{"formula": "Tl2Ga4O9", "sg": "P6_3/mcm", "xc": "r2SCAN+rVV10", "shear modulus G [GPa]": 74, "Young's modulus (Y) [GPa]": 197}
{"formula": "SrLaScSiO6", "sg": "F-43m", "xc": "r²SCAN", "shear modulus G [GPa]": 116, "Young's modulus (Y) [GPa]": 291}